Simulation summary

| formula | symmetry | system | method | remark | result | experiment |
|---|---|---|---|---|---|---|
| ClCsITl | P4mm, #99 | (110) facet, 10.2 Å film | HSE06@PBE | - | electron affinity 1.87 eV | - |
| BaO₆SrTiZr | F4̄3m, #216 | nitrogen incorporated on the oxygen sublattice (NO), 8.33% N | PBEsol | doubtful | largest spin moment on one atom 0.458 μB | - |
| Cl₆Cs₂Ir | Fm3̄m, #225 | (111) facet, 11.7 Å film | PBE | - | density of states within about 0.2 eV of the Fermi level 0.768 states/eV per atom; spin polarisation near the Fermi level -87.04 %; largest spin moment on one atom 0.559 μB | - |
| SnPtS4 | C2/m | sheet, 1 layer | PBE+D3(BJ) | - | ionization potential 6.06 eV | - |
| ordered GaP₀.₄Sb₀.₆ | Imm2, #44 | - | r2SCAN | - | volume 25.1 Å³ per atom | - |
| IInTe | P2₁/c, #14 | isolated sheet, 2 layers | r²SCAN+D3(BJ) | - | mean distance to the nearest neighbour 2.755 Å; height between the outermost atoms 12.15 Å; mean spacing of the layers 7.234 Å | - |
| Al₆As₄BiSb | C222, #21 | - | PBE | - | volume 26.4 Å³ per atom | - |
| ordered GaSe₀.₇₅S₀.₂₅ | - | neutral vacant sulfur site (VS) in a sheet, 32-atom cell | PBEsol | doubtful | ionization potential 5.66 eV | - |
| EuS | Fm-3m | - | HSE03 | - | largest spin moment on one atom 6.681 μB | - |
| dhcp Al | - | neutral aluminum vacancy (VAl) (site 2 of 2), 48-atom cell, from the pure elements | MACE-MPA-0 (machine-learned potential) | - | formation energy 0.66 eV | - |
| Ba₂OS | R3̄m, #166 | (112̄0) facet, 6.2 Å film | PBE+D3(BJ) | - | ionization potential 2.79 eV | - |
| Au₂Na₂SeTe | P4mm, #99 | - | PBEsol | - | volume 22.8 Å³ per atom | - |
| CN₅Zr₆ | P3̄m1, #164 | neutral vacant zirconium site (VZr) (site 3 of 3), 36-atom cell, from the pure elements | MACE-MPA-0 (machine-learned potential) | - | formation energy 2.96 eV | - |
| Al₅GaN₃P₃ | P1, #1 | - | SevenNet-0 (machine-learned potential) | - | volume 15.2 Å³ per atom | - |
| C40 TaSi2 | P6222 | (0001) surface, 13.1 Å film | PET-MAD-S 1.6 (machine-learned potential) | - | surface energy 2.25 J/m² | - |
| CaSb₂Zn₂ | - | (101̄1) slab, about 14 Å thick, with Cd for the outermost Zn | r2SCAN | - | ionization potential 4.10 eV | - |
| Ti3VSi2Ge2 | Pmmm | - | r2SCAN | - | density of states within about 0.4 eV of the Fermi level 0.591 states/eV per atom | - |
| NbW₄ | I4/mmm, #139 | neutral vacant tungsten site (VW) (next to 8 W), 25-atom cell, W-rich | SCAN | doubtful: it includes the strain energy of another functional's geometry | formation energy 4.68 eV | - |
| Si3C | P-4m2 | P substituting for C, 1 in 8 | LAK | - | density of states within about 0.4 eV of the Fermi level 0.081 states/eV per atom | - |
| AlAs₂In₂P | Cm, #8 | - | PBE0@PBE | - | calculated band gap 2.10 eV | - |
| ordered Mg₀.₅Cd₀.₅Te | R3m, #160 | - | PET-OMat-S (machine-learned potential) | - | volume 35.4 Å³ per atom | - |
| HfSiO4 | Cmmm | (010) surface, 6.5 Å film | PET-OMAD-S (machine-learned potential) | - | surface energy 1.07 J/m² | - |
| AlGaN₃Sc | P3m1, #156 | (112̄0) facet, 4.8 Å film | MACE-MPA-0+D3(BJ) (machine-learned potential) | - | surface energy 1.89 J/m² | - |
| ordered W₀.₅Mo₀.₅Se₂ | Pmmn, #59 | isolated sheet, 1 layer | HSE06@PBE | - | ionization potential 5.32 eV | - |
| KCuH3 | I4/mcm | Ba substituting for K, 1 in 8 | r2SCAN | - | lattice constant a 5.766 Å; lattice constant c 7.071 Å; mean distance from the doped site to its 12 nearest neighbours 2.756 Å; change in volume per atom 0.705 % | - |
| sphalerite-type CdTe | - | (110) facet, 4.6 Å film | PBEsol | - | electron affinity 3.38 eV | CdTe (F-43m): electron affinity = 4.5 eV (300 K) |
| scheelite LaNbO₄ | - | (001) facet, 5.8 Å film | MACE-MPA-0 (machine-learned potential) | - | surface energy 0.65 J/m² | - |
| ordered CoBr₀.₅Cl₂.₅ | Amm2, #38 | - | LDA | - | hole mass (harmonic mean over directions) 6.019 m_e | - |
| bcc Mo | - | (001) facet, 6.3 Å film | EAM (force field) | - | surface energy 2.47 J/m² | Mo (bcc, Im-3m): mean surface energy = 2.2 J/m² |
| MgTi | Pm3̄m, #221 | (110) facet, 14.1 Å film | PBE | - | work function 2.98 eV | - |
| rutile VO2 | P42/mnm | (100) surface, 11.5 Å film | PBE | - | density of states within about 0.2 eV of the Fermi level 0.458 states/eV per atom; spin polarisation near the Fermi level 97.96 %; largest spin moment on one atom 1.278 μB | - |
| Al₃As₂P | P3m1, #156 | - | MACE-MPA-0+D3(BJ) (machine-learned potential) | - | volume 21.8 Å³ per atom | - |